Calculated properties

formula & space group & method & remark & magnetic moment [μB per atom] \\
\hline
Ni$_5$P$_3$Y & No. 63 & r2SCAN meta-GGA & - & 0.00 \\
B$_{11}$Fe$_{36}$ & No. 6 & r2SCAN meta-GGA & the magnetic order is undecided & 1.84 \\